## Cu3Au-type Ni3In (111)
r²SCAN results
surface energy σ: 1.4 J m-2

## Ag2CdSiTe4 (110) [I-4]
r2SCAN+rVV10 results
surface energy σ: 0.5 J m-2

## La5IrIn2 [Pbam], (201) surface
r2SCAN+rVV10 results
surface energy σ: 0.9 J m-2

## BiIrSe [P213], (100) surface
r²SCAN results
surface energy σ: 1.0 J m-2

## Zr6MnBi2 (10-10) [P-62m]
r2SCAN+rVV10 results
surface energy σ: 1.4 J m-2

## MnFe8 [I4/mmm], (301) surface
r²SCAN results
surface energy σ: 2.4 J m-2

## Ca5Ag3 (105) [I4/mcm]
r²SCAN results
remark: perhaps lowered by a distortion
surface energy σ: 0.6 J m-2

## Zr3Zn2O [P4132], (100) surface
r²SCAN results
surface energy σ: 1.8 J m-2

## NbRhGe (210) [Pnma]
r²SCAN results
surface energy σ: 2.0 J m-2

## MgZnSe2 [Pmn21], (100) surface
r2SCAN+rVV10 results
surface energy σ: 0.6 J m-2

## K2Zn(NH2)4 (10-1) [P-1]
r2SCAN+rVV10 results
surface energy σ: 0.2 J m-2

## ScTiO (10-14) [P-3m1]
r²SCAN results
surface energy σ: 1.6 J m-2

## SrWN3 (001) [P1]
r²SCAN results
remark: may be polar
surface energy σ: 1.2 J m-2

## YZnGe (11-28) [P6_3/mmc]
r²SCAN results
surface energy σ: 1.3 J m-2

## GaPSe2S2 (010) [P222]
r2SCAN+rVV10 results
remark: may be polar
surface energy σ: 0.5 J m-2

## Sc4GeSe3 (100) [I4/mmm]
r²SCAN results
surface energy σ: 0.6 J m-2

## Ga3AlSe4 (0001) [P6_3mc]
r2SCAN+rVV10 results
surface energy σ: 0.1 J m-2

## LiAlS2 (110) [Pna2_1]
r²SCAN results
remark: may be polar
surface energy σ: 0.7 J m-2

## LiTi3O6 [C2/m], (10-3) surface
r²SCAN results
surface energy σ: 0.8 J m-2

## In3AsS3 (310) [Cm]
r2SCAN+rVV10 results
surface energy σ: 0.6 J m-2

## enargite Cu3AsS4 (120)
r²SCAN results
surface energy σ: 0.3 J m-2

## TlSc(SO4)2 (10-12) [P-3m1]
r2SCAN+rVV10 results
surface energy σ: 0.4 J m-2

## PuPd8 [I4/mmm], (101) surface
r²SCAN results
surface energy σ: 1.6 J m-2

## omega-Hf (10-12)
r²SCAN results
surface energy σ: 2.2 J m-2

## Ti3ON (11-26) [R3c]
r²SCAN results
surface energy σ: 2.2 J m-2

## Cd2Ge2AsP3 (201) [C2]
r²SCAN results
surface energy σ: 0.7 J m-2

## LaY3Sc4O12 (100) [Pm]
r²SCAN results
surface energy σ: 1.5 J m-2

## half-Heusler ZrNiSn (111), no spin
r2SCAN+rVV10 results
surface energy σ: 2.1 J m-2

## Li2NiIn (331) [F-43m], no spin
r2SCAN+rVV10 results
surface energy σ: 1.1 J m-2

## V5Te8 (010) [C2/m]
r²SCAN results
surface energy σ: 0.5 J m-2

## HfTa5Mo6 (101) [Immm]
r2SCAN+rVV10 results
surface energy σ: 3.3 J m-2

## CsPtHg3 (310) [Pm-3m]
r²SCAN results
surface energy σ: 0.5 J m-2